Simulation summary

[hybrid DFT (HSE06)] SrMgAu2 (P4/mmm) (remark: without LO-TO splitting): ω_max(Γ) = 194 cm⁻¹